Calculated properties

With optPBE-vdW, we obtain for Sn5S2SeTe2 [R-3m] (+1.6% biaxial strain in the (0001) plane, other dimensions held) a strain energy of 4.533 meV per atom and a half-trace of the in-plane stress tensor (compression negative) of 1.549 GPa.
With PET-OMat-S+D3(BJ) (machine-learned potential), we obtain for Pt1 Se8 Sn2 Zr1 [P2/m] a mean atomic volume of 24.4 Å^3/atom.
With HSE, we obtain for Al1 As3 Ga4 Sb2 [Imm2] (P = 1 GPa) a computed minimum direct energy gap of 1.054 eV.
With DFT-LDA, we obtain for Co1 Ge2 Ni1 Si2 [R3m] (remark: doubtful: it includes the strain energy of another functional's geometry) a formation energy of -0.39 eV per atom.